Calculated properties

compound; symmetry; case; observed; functional; remark; E_vac − E_VBM [eV]
SrCu2O3; Pmmn; (100) surface, 7.9 Å film; -; PBE+D3; -; 4.27
rock-salt cesium chloride(110); -; 7.5 Å thick; CsCl (Pm-3m): ionisation energy = 7.71 eV (photoelectric threshold); HSE06+D3(BJ); -; 6.23
orthorhombic Ga3PAs2(100); Pmn21; 7.9 Å thick; -; HSE06@PBE; -; 5.47
Mo2WSe3Te3; -; sheet; -; DFT (r2SCAN); doubtful; 5.65
NbMoReS6; -; neutral S vacancy (next to 2 Mo and 1 Nb) in a sheet, 27-atom cell; -; DFT-PBE; -; 5.65
cuprite-type silver oxide(111); -; 5.4 Å thick; -; DFT (r2SCAN); -; 5.39
Sn3S4Se2; C2/m; sheet, 1 layer; -; PBE0@PBE; -; 7.03
Ba2S3; I41md; (110) surface, 6.5 Å film; -; hybrid DFT (HSE06); -; 4.58
TlPbI3; Cmcm; (110) surface, 17.5 Å film; -; DFT-PBEsol; -; 5.92
cubic aluminum nitride(110); F-43m; 10.9 Å thick; AlN (P63mc): ionisation energy = 9.5 eV (air-exposed epitaxial film, unchanged after sputter and anneal, synchrotron ARUPS); DFT (LDA); -; 5.86
germanium carbide; -; neutral carbon on the germanium site in a sheet, cell size N_atoms = 32; -; HSE06+D3(BJ); -; 5.22
trigonal H2Cd2O2BrCl(11-20); P3m1; 9.2 Å thick; -; DFT-PBEsol; -; 6.82
orthorhombic SnSi2(010); Imm2; 18.4 Å thick hydrogen-passivated film; -; DFT (r2SCAN); -; 4.55
trigonal K2PtC2(11-20); P-3m1; 10.4 Å thick; -; HSE06@PBE; -; 2.98
CuTaO3; R-3c; (11-20) surface, 7.8 Å film; -; RPBE; -; 5.39
In3AlN4; P3m1; (11-20) surface, 8.6 Å film; -; DFT-PBE; -; 5.36
tetragonal NaLuO2(001); I41/amd; 5.0 Å thick; -; DFT-PBE; -; 4.58
wurtzite CdTe; P63mc; (11-20) surface, 11.5 Å film; CdTe (F-43m): ionisation energy = 5.8 eV; HSE06@PBE; -; 5.75
CuPt-ordered InGaAs2; R3m; (11-20) surface, 8.3 Å film; -; DFT-PBEsol; -; 4.97
Pb3SnO4; Pmm2; sheet, 1 layer; -; rev-vdW-DF2; doubtful; 5.04
rhombohedral GeBi2Te4; R-3m; sheet, 1L; -; LDA+SOC; -; 5.31
orthorhombic Cd2HgSTe2(010); Imm2; 6.7 Å thick; -; r²SCAN+rVV10; -; 5.41
CdZnSSe; P3m1; (11-20) surface, 6.1 Å film; -; HSE06@PBE; -; 6.58
trigonal Sn3SSe5; P31m; sheet, 1L; -; PBE0@PBE; doubtful; 7.06
rhombohedral Sb2SeTe2; R3m; sheet, 1L; -; DFT (LDA); doubtful; 5.58
BaNCSCl; P21/m; (010) surface, 9.2 Å film; -; PBE0@PBE; -; 6.76
tetragonal Si5C(100); I-4m2; 5.4 Å thick hydrogen-passivated film; -; DFT-PBEsol; -; 4.09
wurtzite zinc sulfide(10-10); -; 16.7 Å thick; ZnS (phase not stated): ionisation energy = 7.5 eV; WC; -; 6.09
CdCl2-type cadmium bromide; R-3m; sheet, 3-layer-thick film; -; r²SCAN+D3(BJ); -; 7.58
GeBiSbTe4; Cm; sheet, 1 layer; -; DFT (LDA); doubtful; 5.39
orthorhombic GeSi5(100); Imm2; 5.8 Å thick hydrogen-passivated film; -; DFT-PBEsol; -; 4.78
monoclinic HfZrS4; P2/m; sheet, 2-layer-thick film; -; optB88-vdW; -; 6.45